Computed values

## orthorhombic CuSe [Cmcm], r2SCAN structure, axes a < b < c
r2SCAN + Boltzmann transport with a constant mean free path results
remark: this method missed its lab check; so anisotropic that a polycrystal's value can lie far from the mean
apparent carrier concentration from the magnitude of the mean Hall coefficient at 295 K: 1.10 ×10²² cm⁻³
Hall mobility per nm of mean free path at 295 K: 2.32 cm²/Vs